Calculated properties

Task: estimate the r²SCAN result for K3GeO3(NH2) (space group P-1).
Answer: elastic stiffness constant C24 -10.8 GPa, elastic stiffness constant C25 -1.8 GPa, elastic stiffness constant C26 -0.3 GPa, elastic stiffness constant C34 -7.3 GPa, elastic stiffness constant C35 -0.6 GPa and elastic stiffness constant C36 3.4 GPa

Task: estimate the r²SCAN result for Ra2BiTaO6 (space group R-3).
Answer: shortest Ta–O bond length 2.00 Å, shortest Bi–O bond length 2.35 Å and shortest Ra–O bond length 2.96 Å

Task: estimate the r2SCAN+rVV10 result for orthorhombic YMnInTe3 (space group Cmcm, orthorhombic).
Answer: electron density-of-states effective mass 3.4 mₑ, 300 K effective density of conduction-band states NC 1.6e+20 cm⁻³, energy distance to the next-lowest conduction band with the same spin orientation 0.00 eV, effective mass of holes 0.62 mₑ, hole DOS effective mass 1.1 mₑ and effective valence band density of states (300 K) 2.8e+19 cm⁻³

Task: estimate the r2SCAN+rVV10 shifted to the HSE06 gap result for monoclinic RaLaBr5 (space group C2/c, monoclinic).
Answer: refractive index (589 nm, 40° from c) 1.97, refractive index along the b axis at 589 nm 2.02 and index of refraction at 589 nm along a principal axis tilted 43° from a 2.02

Q: What does HSE give for BaZrBr6 (space group C2/m)?
A: The theoretical electronic band gap is 3.52 eV.

Q: What does r2SCAN+rVV10 give for monoclinic MoO(AsF6)F3 (space group P2_1/c, monoclinic)?
A: The average net Bader charge per Mo atom is 3.02 e, the average net Bader charge per As atom is 3.26 e, the average net Bader charge per O atom is -0.62 e and the average net Bader charge per F atom is -0.63 e.

Q: What does r2SCAN+U give for monoclinic MnP4O12 (space group C2/c, monoclinic)?
A: The theoretical electronic band gap is 1.31 eV.

Task: estimate the r²SCAN result for triclinic AgMg(SO4)2 (space group P-1, triclinic).
Answer: mean Bader basin volume V_Bader of Ag 18.3 Å³, mean Bader basin volume V_Bader of Mg 4.9 Å³, mean Bader basin volume V_Bader of S 3.4 Å³ and mean Bader basin volume V_Bader of O 14.5 Å³

Task: estimate the r²SCAN result for SrCoGe (space group Pnma).
Answer: net magnetic moment μ 0.00 Bohr magnetons per atom

Q: What does r2SCAN + SOC give for tetragonal AcBiO4 (space group I4_1/a, tetragonal)?
A: The VB spin splitting is 0.00 meV, the coefficient α of the SOC-induced valence-band spin splitting is 0.00 eV Å, the conduction-band spin splitting is 0.00 meV and the coefficient α of the linear-in-k spin splitting in the conduction band is 0.00 eV Å.

Task: estimate the r²SCAN result for orthorhombic MgAg3Au (space group Cmcm, orthorhombic).
Answer: Ag 4d partial density of states at the Fermi level per eV per Ag atom 0.036 and Au 5d partial density of states at the Fermi level per eV per Au atom 0.046

Q: What does r²SCAN give for HfPd2Si2 (space group I4/mmm)?
A: The mean Bader basin volume V_Bader of Hf is 14.7 Å³, the mean Bader basin volume V_Bader of Pd is 17.2 Å³ and the mean Bader basin volume V_Bader of Si is 14.4 Å³.

Task: estimate the r2SCAN+rVV10 result for rhombohedral Bi (space group R-3m).
Answer: reflectivity (450 nm) 81 %, reflectivity (550 nm) 80 %, reflectivity (633 nm) 76 % and reflectivity (650 nm) 75 %

Task: estimate the r²SCAN result for monoclinic Sr3Ag3Sn8 (space group C2/m, monoclinic).
Answer: DOS(EF) 0.32 per eV per atom

Task: estimate the r²SCAN result for hexagonal EuCo2Al9 (space group P6/mmm, hexagonal).
Answer: heat of formation -0.40 eV/atom

Task: estimate the r2SCAN+rVV10 result for rhombohedral Ba8RhPt3 (space group R-3m, rhombohedral).
Answer: lightness in the CIE L*a*b* color space 68, a* (CIELAB colour) -7, color parameter b* 13 and metric chroma C*ab 14

Task: estimate the HSE result for tetragonal SrFeCuAs2 (space group I-4m2, tetragonal).
Answer: theoretical electronic band gap 0.00 eV

Task: estimate the r²SCAN result for HfTi3As2 (space group I4mm).
Answer: mean Bader basin volume V_Bader of Hf 15.7 Å³, mean Bader basin volume V_Bader of Ti 12.3 Å³ and mean Bader basin volume V_Bader of As 23.6 Å³

Task: estimate the r²SCAN result for rhombohedral BaNi6Al12 (space group R-3m, rhombohedral).
Answer: Ba 5d partial density of states at the Fermi level per eV per Ba atom 0.19, Ni 3d partial density of states at the Fermi level per eV per Ni atom 0.25 and Al 3p partial density of states at the Fermi level per eV per Al atom 0.17

Q: What does r²SCAN give for cubic SrLaAgIn (space group F-43m, cubic)?
A: The optical absorption per unit volume of a small spherical particle in water between 400 and 700 nm is 30 μm²/μm³ and the optical absorption per unit volume of a small spherical particle in water between 700 and 1350 nm is 6.7 μm²/μm³.

Task: estimate the r2SCAN + SOC result for triclinic Y6OsI10 (space group P-1, triclinic).
Answer: VB spin splitting 0.00 meV, coefficient α of the SOC-induced valence-band spin splitting 0.00 eV Å, conduction-band spin splitting 0.00 meV and coefficient α of the linear-in-k spin splitting in the conduction band 0.00 eV Å

Q: What does r²SCAN give for WAl5 (space group R-3c)?
A: The optical absorption per unit volume of a small spherical particle in water between 400 and 700 nm is 8.5 μm²/μm³ and the optical absorption per unit volume of a small spherical particle in water between 700 and 1350 nm is 2.8 μm²/μm³.

Task: estimate the r²SCAN result for orthorhombic HfIrZn (space group Cmcm, orthorhombic).
Answer: unscreened Drude plasma energy 5.12 eV, minimum unscreened ħω_p over polarizations 3.56 eV, lowest bulk plasmon energy 14.19 eV, solar-weighted absorptance of an optically thick sample 47 %, VLT (10 nm film) 34 % and energy width ΔE of the hyperbolic window 0.00 eV

Q: What does r²SCAN give for cubic LiNiZnGa (space group F-43m, cubic)?
A: The shortest Li–Ga bond length is 2.52 Å, the shortest Li–Zn bond length is 2.52 Å and the shortest Ni–Zn bond length is 2.52 Å.

Task: estimate the r²SCAN result for monoclinic La2Ni2InAl (space group Cm, monoclinic).
Answer: heat of formation -0.54 eV/atom

Task: estimate the r²SCAN result for Hf2TiRh9 (space group P4/mmm).
Answer: λ_dip (reflectance) 460 nm and reflectance at the dip 51 %

Task: estimate the r2SCAN+rVV10 result for monoclinic NaOsOCl4 (space group C2/m, monoclinic).
Answer: mean atomic volume 20.8 Å³ per atom

Q: What does r2SCAN+U give for BiNiRhO6 (space group P42nm)?
A: The magnitude of the Ni spin magnetic moment with spin-orbit coupling is 1.65 μB and the magnitude of the Rh spin magnetic moment with spin-orbit coupling is 0.81 μB.

Q: What does r2SCAN shifted to the HSE06 gap + SOC give for triclinic AuN2Te (space group P-1, triclinic)?
A: The refractive index (589 nm, 30° from c) is 2.27, the index of refraction at 589 nm along a principal axis tilted 17° from a is 3.36 and the n (λ = 589 nm, E at 32° to b) is 3.01.

Q: What does r2SCAN+U give for cubic CdMn7O12 (space group Im-3, cubic)?
A: The reflectivity (450 nm) is 14 %, the reflectivity (550 nm) is 16 %, the reflectivity (633 nm) is 15 % and the reflectivity (650 nm) is 15 %.

Task: estimate the r2SCAN+U result for orthorhombic Fe2GaO2(BO3) (space group Pbam, orthorhombic).
Answer: heat of formation -2.04 eV/atom

Q: What does r²SCAN give for tetragonal Mg2In8Bi (space group P4/mmm, tetragonal)?
A: The DOS(EF) is 0.41 per eV per atom.